First-principles data

compound  symmetry  case  theory  remark  result
amorphous SiO2 film surface with an areal OH density of 4.1/nm²  -  reaction O-H* + Hf(OtBu)4 → O-Hf(OtBu)3* + tBuOH (Hf(OtBu)4 = tetrakis(tert-butoxo)hafnium) at a full inhibitor layer of trimethoxy(propyl)silane (bound by Si(nPr)(OMe)3 + H* → SiC5H13O2* + CH4O; 2.8 per nm²), 1.45 nm² cell  r2SCAN+rVV10  not checked against measurements; from a constrained structure, not a true saddle; one patch of a glass that a learned potential made; the slab has a lower form  transition-state energy relative to the separated reactants 3.68 eV; activation barrier relative to the adsorbed state 4.57 eV
a regular Al-O bond near the interface of Al2O3 on Al0.25Ga0.75N(0001)  -  1.6 Å into the amorphous Al2O3 from interface 1, the Ga face, (0001), of Al0.25Ga0.75N against Al2O3, total charge 0, reaction: among the atoms of Al-O + H2O, a step that breaks Ga-O, O-Al, O-Al, Al-O and O-H and forms Ga-O, Al-O, O-H, O-Al, Al-O, Al-O and Al-O  r2SCAN + harmonic transition-state theory  one path at one site in one model; a more direct path may be much lower; more than one step, with one saddle converged; only H's modes are counted, with one too many at the saddle; no tunnelling; not checked against measurements  deuterium kinetic isotope effect (kH/kD) on the forward rate constant at 125 °C 1.8; deuterium kinetic isotope effect (kH/kD) on the forward rate constant at 400 °C 1.4; H/D KIE for the reverse step at 125 °C 1.4; H/D KIE for the reverse step at 400 °C 1.2
amorphous WO3 with an OH density of 4.1 nm⁻², as a model of native W oxide  -  reaction O-H* + HfCp2Cl2 → O-Hf(C5H5)Cl2* + CpH (HfCp2Cl2 = dichlorobis(cyclopentadienyl)hafnium), 1.46 nm² cell, gas at 10 Pa  transition-state theory on HSE06-D3(BJ)//r2SCAN+rVV10  r2SCAN+rVV10 missed its lab check on sticking probabilities; a lower path may exist; one patch of a glass that a learned potential made; with estimated vibrations  decadic logarithm of the rate coefficient in s⁻¹ for reaction out of the adsorbed state at 250 °C -1.3
tetragonal strontium titanium trioxide  -  substitutional Cu on the Ti site, charge -2, spin 1/2, about C1 symmetry, nucleus: O with 1 Ti at 1.81 Å, 1 Cu at 2.10 Å and 4 Sr at 2.59 to 2.87 Å, 2.1 Å from the atom with the most spin, mean of 2 alike  HSE06  some of the distortion may be the host's own  site-projected net spin of p character (PAW sphere) 0.009 electrons
hexagonal La2O3  P-3m1  Bi on La's site, in its lowest form at each charge  HSE06  not checked against measurements  change in defect formation energy at -1.5% volumetric strain under hydrostatic deformation, charge state +2, Fermi level at the VBM 52 meV; change in defect formation energy at +1.5% volumetric strain under hydrostatic deformation, charge state +2, Fermi level at the VBM -61 meV; formation enthalpy change of the defect in charge state +2 with -2% equibiaxial strain in the (001) plane, Fermi energy at the valence-band edge -136 meV; formation enthalpy change of the defect in charge state +2 with +2% equibiaxial strain in the (001) plane, Fermi energy at the valence-band edge 262 meV; ΔE_form (-1% strain, uniaxial stress ∥ [100], q = +2, EF at VBM, most stable orientation) 45 meV; ΔE_form (+1% strain, uniaxial stress ∥ [100], q = +2, EF at VBM, most stable orientation) 37 meV
amorphous In-Zn mixed oxide with a molar In-to-Zn ratio of 1:3  -  O atom (bonded to 4 Zn; 2.57 Å from the defect) at interstitial H (charge -1; as a hydroxyl; nearest metals Zn at 2.3 Å, Zn at 2.5 Å, Zn at 2.6 Å, In at 2.7 Å and Zn at 3.0 Å)  HSE06 on r2SCAN geometries  such values missed their lab check; a learned potential made the glass; it may ionize in a larger cell; metals trap two of the electrons, and in HSE06 such forms are almost never as stable as charge +1  ¹⁷O QCC (C_Q) -3.01 MHz
lone Ru adatom on Ru(0001) capped with one pseudomorphic Pd monolayer  -  -  PBEsol  not checked against measurements; the added element's arrangement is assumed  Ed (hopping, easiest direction) 0.143 eV
amorphous Si3N4 with 4.3 NH2 and 4.3 NH per nm², carrying the product of Ru(chd)(CO)3 → Ru(chd)(CO)2* + CO  -  reaction Ru(chd)(CO)2* + H2 → Ru(chd)(CO)(H2)* + CO (with the co-reactant's H-H bond parted), 1.16 nm² cell, gas at 10 Pa  transition-state theory on optB88-vdW//r2SCAN+rVV10  not checked against measurements; a lower path may exist; its edge-sharing tetrahedra may be unusually reactive; one patch of a glass that a learned potential made; the slab has a lower form; with estimated vibrations  decadic logarithm of the rate coefficient in s⁻¹ for reaction out of the adsorbed state at 250 °C -4.6
gas-phase dissociation TiCp2Me⁺ → TiCpMe + Cp⁺  -  -  ωB97M-V//ωB97X-D3(BJ)  not checked against measurements  ΔE_diss(0 K) 5.85 eV
niobium trialuminide  I4/mmm  off-center H on the Al site, the 4d Al site, D022 structure  PBEsol  not checked against measurements  formation energy relative to the most stable H site in the extreme Al-rich limit, where a native defect has zero formation energy 2.42 eV; formation energy relative to the most stable H site in the extreme Nb-rich limit, where a native defect has zero formation energy 1.13 eV; E_f − E_f,min for H sites at mid-range chemical potentials 1.64 eV
ZrO2:Bi (Pca2₁, 6.25% cation-site substitution, 1.56% of O sites vacant for charge balance)  -  stress-free, one quasi-random Zr30Bi2O63 cell, uniform polarization reversal with oxygen crossing the cation planes, through Pbcm  PBEsol  not checked against measurements  energy barrier to polarisation reversal, ΔEb 129.7 meV per formula unit; energy of the polarization-reversed state with respect to the starting state, for a fixed dopant arrangement 1.4 meV per formula unit; switched charge density along c divided by two (Ps) 66.1 μC cm⁻²
reaction 5/2 [Al(N(CH3)2)3]2(g) + TiI4(g) → TiAl(s) + 4 Al(N(CH3)2)2I(g) + 7/2 HN(CH3)2(g) + 7/2 CH3NCH2(g)  -  -  RPBE//rev-vdW-DF2  this method missed its lab check, putting depositions too far uphill  electronic energy change of the reaction, ΔE 5.90 eV; ΔrG at 200 °C, pi = 1 bar for every gas -1.12 eV; ΔrG at 300 °C, pi = 1 bar for every gas -2.48 eV; ΔrG at 400 °C, pi = 1 bar for every gas -3.83 eV